Sn5O6 (space group P2_1/c), Tl substituting for Sn (site 1 of 3), 5% Tl substitution by r2SCAN+rVV10 -> calculated largest gap near EF 1.396 eV, calculated occupied-unoccupied gap 0.000 eV
Hf4MoPd (space group P4/mmm), Ta substituting for Hf (next to 9 Hf, 1 Mo and 4 Pd), 1/16 substitution by r2SCAN+SOC -> density of states N(E) averaged over approximately EF ± 0.4 eV 1.085 states/eV per atom